Mn₂Co₃NiAu₂N (#42), -0.75% (001) biaxial strain by r²SCAN => DOS within ~0.2 eV of E_F 0.575 states/eV per atom, spin polarization near the Fermi level -27.29 %, largest local magnetic moment (spin contribution) 3.353 μ_B, strain energy 0.957 meV atom⁻¹, half-trace of the in-plane stress tensor (compression negative) -1.816 GPa
Ba₂Pt₂Au₂BiAsSb₂ (#6) by TPSS => DOS within ~0.2 eV of E_F 0.342 states/eV per atom
ordered Au₃In₀.₅Al₀.₅ (#123) by SG4 => DOS within ~0.2 eV of E_F 0.318 states/eV per atom
Hf3Ru4Sb (R-3m) by r²SCAN => DOS within ~0.2 eV of E_F 0.830 states/eV per atom
MgY₂ (#139), +2.25% (100) biaxial strain by GGA-PBEsol => DOS within ~0.2 eV of E_F 1.541 states/eV per atom, mean Fermi velocity ⟨v_F⟩ 1.966 10⁵ m/s, strain energy 5.970 meV atom⁻¹, half-trace of the in-plane stress tensor (compression negative) 1.331 GPa
PbHgZnTe₃ (#107), at p = 4 GPa by HSE => DOS within ~0.2 eV of E_F 0.337 states/eV per atom
SnSe (#194) by rev-vdW-DF2 => DOS within ~0.2 eV of E_F 0.183 states/eV per atom, mean Fermi velocity ⟨v_F⟩ 6.028 10⁵ m/s, G_VRH 20.22 GPa, Young's modulus E in the Hill approximation 52.96 GPa, total-energy difference E − E_Pnma 64.49 meV atom⁻¹, Poisson's ratio ν_H in the Hill approximation 0.310 [observed: SnSe (Pnma): shear modulus = 9.7 GPa (ultrasonic pulse echo); SnSe (α, Pnma): Young's modulus = 39 GPa, Poisson's ratio = 0.22]
fluorite-type PtAl2 (Fm-3m), -1% uniaxial strain along [111] by LDA => DOS within ~0.2 eV of E_F 0.388 states/eV per atom, mean Fermi velocity ⟨v_F⟩ 10.03 10⁵ m/s, strain energy 0.793 meV atom⁻¹, applied uniaxial stress (σ > 0 for tension) -1.367 GPa
CaCuZnGe₂ (#119) by r²SCAN => DOS within ~0.2 eV of E_F 0.184 states/eV per atom, G_VRH 49.11 GPa, Young's modulus E in the Hill approximation 121.9 GPa, stiffness matrix element C11 156.7 GPa, stiffness matrix element C12 28.07 GPa, stiffness matrix element C13 43.10 GPa
Ta2PdNiSi4 (Pm) by optB88-vdW => DOS within ~0.2 eV of E_F 0.423 states/eV per atom
Pt7Ge (Fm-3m), +2% uniaxial strain along [110] by HSE => DOS within ~0.2 eV of E_F 0.723 states/eV per atom
S (#139) by HISS => DOS within ~0.2 eV of E_F 0.262 states/eV per atom, mean Fermi velocity ⟨v_F⟩ 10.94 10⁵ m/s
NiCu3Al (I4mm) by r²SCAN => DOS within ~0.2 eV of E_F 0.419 states/eV per atom
V₂CO (#194) by GGA-PBEsol => DOS within ~0.2 eV of E_F 0.630 states/eV per atom, G_VRH 115.8 GPa, Young's modulus E in the Hill approximation 304.4 GPa, stiffness matrix element C11 444.9 GPa, stiffness matrix element C12 177.8 GPa, stiffness matrix element C13 188.9 GPa
Sr₂Pt₃LiAs₄ (#115) by vdW-DF-C09 => DOS within ~0.2 eV of E_F 0.363 states/eV per atom
InGa2 (I4/mmm), +3% biaxial strain in the (001) plane by LDA => DOS within ~0.2 eV of E_F 0.427 states/eV per atom, mean Fermi velocity ⟨v_F⟩ 13.01 10⁵ m/s
Ag5Li3 (P4/mmm), -1% biaxial strain in the (110) plane by optB88-vdW => DOS within ~0.2 eV of E_F 0.351 states/eV per atom
α-Ti (#194), +1% (112̄0) biaxial strain by r2SCAN-L => DOS within ~0.2 eV of E_F 1.083 states/eV per atom, mean Fermi velocity ⟨v_F⟩ 2.651 10⁵ m/s, strain energy 1.423 meV atom⁻¹, half-trace of the in-plane stress tensor (compression negative) 1.905 GPa
YbBi₂O₄I (#123) by SCAN => DOS within ~0.2 eV of E_F 0.472 states/eV per atom
Lu₃PdNi₂ (#123), +1% (100) biaxial strain by GGA-PBEsol => DOS within ~0.2 eV of E_F 0.611 states/eV per atom, strain energy 1.723 meV atom⁻¹, half-trace of the in-plane stress tensor (compression negative) 1.728 GPa
Hf₃Zr₃PtSb₂ (#189), +1% (112̄0) biaxial strain by r²SCAN => DOS within ~0.2 eV of E_F 0.589 states/eV per atom, strain energy 2.992 meV atom⁻¹, half-trace of the in-plane stress tensor (compression negative) 2.174 GPa
Cu (#225), uniaxially strained by +3% along [001] by WC => DOS within ~0.2 eV of E_F 0.294 states/eV per atom, mean Fermi velocity ⟨v_F⟩ 11.14 10⁵ m/s
W₂Si₃C₅ (#44), uniaxially strained by +3% along [010] by TPSS (remark: doubtful: the cells may differ in a second way, such as a distortion that only some of them made, so their differences needn't come from the stated change) => DOS within ~0.2 eV of E_F 0.495 states/eV per atom
Ba₂Pd₄As₃Sb (#115) by N12 => DOS within ~0.2 eV of E_F 0.569 states/eV per atom
MnS2 (P42/mnm) by r²SCAN => DOS within ~0.2 eV of E_F 0.369 states/eV per atom, largest local magnetic moment (spin contribution) 2.503 μ_B [observed: MnS2 (pyrite, Pa-3): ordered moment = 5 μB (for Mn)]
V₅Te₂ (#139) by r2SCAN+SOC => DOS within ~0.2 eV of E_F 0.899 states/eV per atom
Pd₄In₂SnSb (#6) by r²SCAN => DOS within ~0.2 eV of E_F 0.278 states/eV per atom
ScCuAl₄Ge₂ (#166), +2.4% shear deformation between [0001] and [112̄0] by HSE => DOS within ~0.2 eV of E_F 0.152 states/eV per atom, strain energy 1.984 meV atom⁻¹, shear stress component 1.472 GPa
Sn₄HgSeTe₄ (#107), +3% shear deformation between [110] and [001] by GGA-PBEsol => DOS within ~0.2 eV of E_F 0.292 states/eV per atom, strain energy -0.294 meV atom⁻¹, shear stress component 0.128 GPa
UBiTe (#129), +2% (001) biaxial strain by mBEEF => DOS within ~0.2 eV of E_F 0.997 states/eV per atom, spin polarization near the Fermi level 79.21 %, largest local magnetic moment (spin contribution) 2.720 μ_B
BAl3N3Sb (P3m1) by r2SCAN+rVV10 => DOS within ~0.2 eV of E_F 0.143 states/eV per atom
HfIrSi₅ (#123), keeping the HfIrGa₅ lattice by r2SCAN+D3(BJ)+SOC => DOS within ~0.2 eV of E_F 0.616 states/eV per atom